compound & symmetry & system & functional & remark & net magnetic moment [μB per atom] \\
\hline
cubic MoMn$_2$Al & No. 225 & - & DFT (r2SCAN) & doubtful & 1.33 \\
SrAgCrTe3 & P21/m & (010) surface, 8.4 Å film & r2SCAN+rVV10 & - & 0.50 \\
dhcp FeH & P63/mmc & (11-20) surface, 6.5 Å film & HISS & - & 1.44 \\
LaFe2Si & R3m & (11-20) surface, 5.9 Å film & r2SCAN+SOC & - & 1.05 \\